Computed values

Ca3GeSe2S2 (space group Cm) | r²SCAN | formation enthalpy: -1.8 eV/atom
BaPoO3 (space group Imma) | HSE | calculated E_g^dir: 0.34 eV
Na4Sb(PO4)3 (space group R32) | r2SCAN+rVV10 | net magnetic moment μ: 0.0 μB per atom
Zr3I2Br4 (space group Cm) | r²SCAN | electron effective mass: 0.67 m_e
NbLiB4 (space group P6/mmm) | PBEsol, quasi-harmonic to first order | PBEsol coefficient of linear thermal expansion (CLTE) at room temperature, averaged over the three axes: 8.9 10⁻⁶/K | linear thermal expansivity α averaged from 300 K to 1000 K using the PBEsol functional: 11.2 10⁻⁶/K | PBEsol Grüneisen parameter γ at room temperature: 1.20 | α_a at room temperature (PBEsol): 4.7 10⁻⁶/K | axial thermal expansivity in the b direction at room temperature from DFT-PBEsol: 4.7 10⁻⁶/K | axial thermal expansivity in the c direction at room temperature from DFT-PBEsol: 17.3 10⁻⁶/K
Ni3Be2Zn (space group P4/mmm) | r²SCAN | volume per atom: 10 Å³/atom
Na3KS4 (space group P-6m2), temperature: 300 | Boltzmann equation in PET-MAD (on a structure that the potential relaxed and DFT didn't) | phonon MFP at 50% of cumulative κ_L at room temperature from the Boltzmann transport equation with an MLIP: 5.1 nm
Bi2O6C4 (space group P-1) | r2SCAN+rVV10 | crystallographic density D_x: 5.63 g/cc | cohesive energy: 5.26 eV/atom
AuRbTe (space group Pmma) | r²SCAN | electronic dielectric constant: 6.19
NiMgH3 (space group Pm-3m) | r²SCAN | crystallographic density D_x: 3.92 g/cc | decomposition energy (negative if stable): 32 meV atom⁻¹ | cohesive energy: 2.86 eV/atom | electronic density of states at the Fermi level N(E_F): 0.12 per eV per atom
HgBi (space group P4/mmm), no spin | r2SCAN+rVV10 | volume per atom: 27 Å³/atom
ScKCs2F6 (space group Fm-3m) | r²SCAN | electronic dielectric constant: 2.22 | wavenumber of the lowest optical phonon at the Γ point: 46 cm^-1 | highest Γ-point phonon frequency including LO–TO splitting: 532 cm^-1
BaAg2Te2 (space group I4/mmm), element: Ag | PET-OMAD, harmonic (on a structure that the potential relaxed and DFT didn't) | MLIP-predicted lowest ω_opt(Γ) (< 0 if imaginary): 54 cm^-1 | maximum phonon frequency at Γ from a machine-learned interatomic potential (no NAC): 125 cm^-1 | minimum phonon frequency over cell-doubling q-points with a machine-learned interatomic potential (negative values denote imaginary frequencies): 26 cm^-1 | frequency of the most unstable phonon mode with a machine-learned interatomic potential (negative, or 0 if all modes are stable): 0 cm^-1 | maximum phonon frequency (machine-learning potential): 136 cm^-1 | average phonon frequency from a machine-learning interatomic potential: 79 cm^-1
Co2Lu2Ca (space group R-3m) | r²SCAN | volume per atom: 25 Å³/atom
Cu3PSe3S (space group Pmn2_1) | r²SCAN | calculated band gap: 0.6 eV
AlMg3N3 (space group R3m) | r²SCAN | crystallographic density D_x: 2.85 g/cc | decomposition energy (negative if stable): 71 meV atom⁻¹ | cohesive energy: 4.35 eV/atom; vs measured: AlMg3N3 (hexagonal): density = 2.8 g/cm³